Calculated properties

[rev-vdW-DF2] AlCl₂I(ads) → AlClI(ads) + Cl(ads) on Al-terminated Al₃Ti(110): d_TS(Al-Cl), breaking bond = 3.10 angstrom, imaginary frequency of the transition state (magnitude, rigid slab) = 69 cm-1, net Bader charge of the adsorbate at the transition state = -1.48 e, ΔZPE‡ (forward) = -0.01 eV
[r2SCAN-D4/SMD//B3LYP-D4 with 12 explicit outer waters] complexation of aqueous [TaO(C₂H₄NO₂)(OH)₂(H₂O)] by C₂H₅NO₂ to form [TaO(C₂H₄NO₂)₂(OH)(H₂O)] with loss of H₂O, ligand, in any protonation state: glycinate (remark: not checked against measurements, and ωB97M-V/SMD's mean absolute error on binding constants is 1.8 log units): decadic logarithm of K_eq at 25 °C = -1.8
[r2SCAN+rVV10] antipolar o-Hf₀.₅Zr₀.₅O₂ (Pbca) with Si substituted at 6.25% of the cation sites, epitaxially strained to the (001) plane of the polar phase at 0% biaxial strain, in its own lowest-energy orientation, single Hf₁₅Zr₁₅Si₂O₆₄ SQS: mean net Bader charge of Si = 3.26 e, mean net Bader charge of Hf = 2.73 e, mean net Bader charge of Zr = 2.69 e, mean net Bader charge of O = -1.37 e
[LAK on r2SCAN geometries] amorphous In-Zn oxide (In:Zn = 1:5), O atom (bonded to 4 Zn; 3.15 Å from the defect) at interstitial H (charge +1; as a hydroxyl; nearest metals Zn at 2.4 Å, Zn at 2.4 Å, Zn at 2.4 Å, Zn at 2.5 Å and Zn at 2.5 Å) (remark: such values missed their lab check; a learned potential made the glass): electric quadrupole coupling constant C_Q of the O-17 nucleus = 2.52 MHz
[detailed balance with unit sticking on rev-vdW-DF2] CH₃NCH₂ on the mixed aluminum/rhodium-terminated RhAl (110) surface (remark: this method missed its lab check on binding energies): log10(k_d/s⁻¹) for desorption at 200 °C = 4.5, log10(k_d/s⁻¹) for desorption at 300 °C = 6.8, log10(k_d/s⁻¹) for desorption at 400 °C = 8.4
[r2SCAN+rVV10 with spin–orbit coupling] N substituting for Cl in an isolated β-ZrNCl monolayer (remark: such values missed their lab check): (+2/+1) level relative to the valence band maximum = -0.23 eV, (+2/+1) level's depth below the conduction band minimum = 2.42 eV, charge-state transition energy E(+2/+1) on the absolute vacuum scale = -7.17 eV, (+1/0) level relative to the valence band maximum = 0.93 eV, (+1/0) level's depth below the conduction band minimum = 1.26 eV, charge-state transition energy E(+1/0) on the absolute vacuum scale = -6.02 eV
[r2SCAN+rVV10] polar orthorhombic Hf₀.₅Zr₀.₅O₂ (space group Pca2_1) with 12.5% of the cations replaced by In and 12.5% by Ta, zero stress, single Hf₁₂Zr₁₂In₄Ta₄O₆₄ SQS, homogeneous polarization switching via Pbcm, O ions crossing the cation planes: mean anion shift relative to the cation sublattice = 0.697 angstrom, mean effective charge of an anion over its switching displacement = -2.03 e
[a collision-limit estimate on r2SCAN-D4//PBE0-D3(BJ)] gas-phase reaction LaI3 → LaI2 + I (remark: not checked against measurements): log10(k∞,max/s⁻¹) at 200 °C = -24.5, log10(k∞,max/s⁻¹) at 300 °C = -17.3, log10(k∞,max/s⁻¹) at 400 °C = -12.3
[transition-state theory on rev-vdW-DF2//r2SCAN+rVV10] amorphous Si₃N₄ film surface with NH₂ and NH site densities of 4.3 and 4.3 nm⁻², respectively, reaction N-[C2H6ClSi]* + MoO2Cl2 → N-MoOCl2(O[C2H6ClSi])* at a full inhibitor layer of dichlorodimethylsilane (bound by SiMe2Cl2 + H* → SiC2H6Cl* + HCl; 2.6 per nm²), less one molecule per cell,, 1.16 nm² supercell, gas pressure 10 Pa (remark: not checked against measurements; its edge-sharing tetrahedra may be unusually reactive; one patch of a glass that a learned potential made; the slab has a lower form; with estimated vibrations): log10 of the rate constant from the adsorbed state in s⁻¹ at 400 °C = -5.8
[ωB97X-D3(BJ)] gaseous PdCp(OH), name: (cyclopentadienyl)(hydroxo)palladium (remark: a ground state's spin is unsure): min. Pd-C distance (centre to ligand) = 2.275 angstrom, max. central atom-ligand distance d(Pd-C) = 2.367 angstrom, palladium–oxygen distance = 1.929 angstrom, angle subtended at Pd by the cyclopentadienyl ring centre and the O atom = 157 deg
[HSE06 on r2SCAN geometries] amorphous oxide of In and Ga in the atomic ratio 1:5, O vacancy (charge +1; the missing O was bonded to 3 Ga; nearest metals Ga at 1.2 Å, Ga at 1.8 Å, Ga at 3.3 Å, Ga at 3.6 Å and Ga at 3.6 Å) (remark: not checked against measurements; a learned potential made the glass; this form is never the stable one in HSE06): standard deviation σ of the entire In, Ga and H hyperfine pattern in ESR = 84.1 mT, RMS field spread σ_B of the whole In, Ga and H EPR hyperfine pattern about its center of gravity (largest single-nucleus contribution excluded) = 50.3 mT, normalized participation ratio of the spin density (~180-atom cell) = 0.039
[ωB97X-D3(BJ)] an intermediate of the gas-phase oxidative addition RuCl2(CO)2 + H2 → RuH2Cl2(CO)2, singlet, with both the old and the new bonds: entropy relative to the separated reactants at 298 K and 1 bar = -112.0 J/(mol K), Hirshfeld partial charge summed over the first reactant's atoms = -0.11 e
[optB88-vdW//rev-vdW-DF2] cyclo[CH₂CH₂CH₂CH₂CH₂CH₂]* + * → cyclo[CH₂CH₂CH₂CH₂CH₂CH]* + H* over Ru(0001) (remark: not checked against measurements): ΔE of reaction with adsorbates at infinite separation = 0.06 eV
[DD-r2SCAN] hafnon (HfSiO₄), silicon vacancy defect, net magnetization 1 μB (q = -1), 2 μB (q = -2), metastable geometry for q = -2 (remark: one charge is never the lowest (negative U); such values missed their lab check): photoluminescence linewidth at 0 K for recombination of a conduction-band electron with the defect in charge state -1 = 0.49 eV, luminescence band width at 0 K for capture of a hole by the defect with charge -2 = 0.53 eV
[r2SCAN + Landauer transport] interstitial C at the Σ3 (112)[1-10] symmetric tilt grain boundary in CsCl-type NiAl, 1.24 solute atoms per nm² (remark: this method missed its lab check on pure metals' clean boundaries): RA_doped − RA_clean = 0.088 fΩ m², resistance-area product = 0.378 fΩ m², average reflection probability R = 28.3 %, area-normalized Landauer conductance = 0.7504 ×10¹⁵ S/m²
[ωB97M-V//ωB97X-D3(BJ)] gaseous ReF3, name: rhenium trifluoride: spin multiplicity of the lowest electronic state = 3
[rev-vdW-DF2] adlayer of PhMe on Mo(110), supercell area of 1.75 nm²: WF at 2.3 per nm² = 3.49 eV, average Bader charge per adsorbate at a coverage of 2.3 nm⁻² = -1.09 e
[r2SCAN ΔSCF on r2SCAN+rVV10 geometries] hydroxylated α-Al2O3(0001), with 15.3 bridging OH per nm², C atom (in C2H6Al; bonded to 3 H and Al; one of 2 alike) of the adsorbed product of the step O-SiMe3* + AlMe3 → O-AlMe2* + SiMe4 (earlier: SiMe3(NMe2) binds at O-H and loses NMe2 as HNMe2), coverage 0.73 per nm² (remark: its lab check passed, but had no case like this; the product may have lower forms): C 1s BE (vs. E_vac of the adsorbate-free surface, one-point calibration to experiment) = 287.61 eV
[ωB97M-V//ωB97X-D3(BJ)] gas-phase dissociation ZnEt(vinyl)⁺ → Zn(vinyl) + C2H5⁺ (remark: not checked against measurements): D(0 K) = 2.37 eV
[r²SCAN] amorphous oxide of Ga and Zn in the atomic ratio 1:2, Zn atom (bonded to 3 O; to 4 O without the defect; 1.52 Å from the defect) at an O vacancy (charge 0; the missing O was bonded to 1 Ga and 3 Zn; nearest metals Zn at 1.5 Å, Ga at 1.7 Å, Zn at 2.0 Å, Zn at 3.1 Å and Zn at 3.2 Å) (remark: not checked against measurements; a learned potential made the glass; with the core hole its sign may differ): initial-state ΔBE(Zn 1s) vs. the Zn mean in the defect-free film = 0.63 eV, defect-induced initial-state shift in the Zn 1s binding energy of the same atom = 0.40 eV
[HSE] PtAg₃ (Pm-3m), crystal structure from r2SCAN: average Fermi velocity = 12.7 ×10⁵ m/s
[B3LYP-D4/C-PCM] aqueous Si(OH)-O at a corner of the cage Si4O6, whose other corners bear H, before any attack on the bond shown by the dash: interatomic distance r(Si-O) for the bond to the departing group = 1.654 angstrom
[HSE06-D3(BJ)//r2SCAN+rVV10] F/Si(100)-(2×1) with F-Si-Si-F dimers, etch step (*Si)SiF3 + H2O(g) → *SiH + SiF3(OH)(g) (H2O breaking the last Si-Si back bond; once the site has reacted with 2 F2), cell area 1.18 nm² (remark: not checked against measurements; may include the relief of strain in an etched pit): ΔE (separated reactants → separated products) = -1.10 eV, reaction energy before product desorption (relative to isolated reactants) = -1.58 eV, desorption energy of the gas-phase product = 0.47 eV
[transition-state theory on ωB97M-V//r2SCAN+rVV10] m-ZrO₂(-111) hydroxylated with 4.5 bridging OH nm⁻², HfCl4 adsorbed on a full inhibitor layer of butylphosphonic acid (bound by BuPO3H2 + OH* → PC4H10O3* + H2O; 4.5 per nm²), surface cell area 1.33 nm² (remark: not checked against measurements; the reference layer relaxed to a lower form; with estimated vibrations): Arrhenius activation energy of molecular desorption at 250 °C = 1.58 eV, log10 of the molecular desorption rate constant in s⁻¹ at 150 °C = -1.6, log10 of the molecular desorption rate constant in s⁻¹ at 250 °C = 2.0, log10 of the molecular desorption rate constant in s⁻¹ at 350 °C = 4.5